First-principles data

[r2SCAN+rVV10] Ga2Ir7Pr3 (space group R-3m, no. 166), partner: Cu(111): work of adhesion to Cu(111) by r2SCAN+rVV10 = 1.95 J/m², wetting ratio with Cu(111) by r2SCAN+rVV10 = 0.52, energy of the interface with Cu(111) by r2SCAN+rVV10 = 2.08 J/m²
[r2SCAN+rVV10] Hf4Mo2GaC5 (space group P63/mmc), partner: Cu(111): work of adhesion to Cu(111) by r2SCAN+rVV10 = 4.23 J/m²
[r2SCAN+rVV10] TaV8Zn3Ga2C4 (space group P-6m2), partner: Cu(111): work of adhesion to Cu(111) by r2SCAN+rVV10 = 4.21 J/m², wetting ratio with Cu(111) by r2SCAN+rVV10 = 1.13
[r2SCAN+rVV10] Hf3CP (space group Cmcm, no. 63): work of adhesion to Cu(111) by r2SCAN+rVV10 = 2.86 J/m², energy of the interface with Cu(111) by r2SCAN+rVV10 = 1.14 J/m², wetting ratio with Cu(111) by r2SCAN+rVV10 = 0.77
[r2SCAN+rVV10] Ti3Si2 (space group P4/mbm, no. 127), partner: Cu(111), face: (0 0 1): work of adhesion to Cu(111) by r2SCAN+rVV10 = 3.61 J/m²
[r2SCAN+rVV10] Hf4Ta2GaC5 (space group P63/mmc), partner: Cu(111): work of adhesion to Cu(111) by r2SCAN+rVV10 = 4.61 J/m²
[r2SCAN+rVV10] V6CN2 (space group P312, no. 149), partner: Cu(111), face: (0 0 1): work of adhesion to Cu(111) by r2SCAN+rVV10 = 4.52 J/m²
[r2SCAN+rVV10] Ta2ZrB6 (space group P6/mmm, no. 191), partner: Cu(111): work of adhesion to Cu(111) by r2SCAN+rVV10 = 3.21 J/m², wetting ratio with Cu(111) by r2SCAN+rVV10 = 0.86, energy of the interface with Cu(111) by r2SCAN+rVV10 = 1.00 J/m²
[r2SCAN+rVV10] Ga3Ti3HfLu2N3 (space group Cm, no. 8), partner: Cu(111): work of adhesion to Cu(111) by r2SCAN+rVV10 = 3.99 J/m², wetting ratio with Cu(111) by r2SCAN+rVV10 = 1.07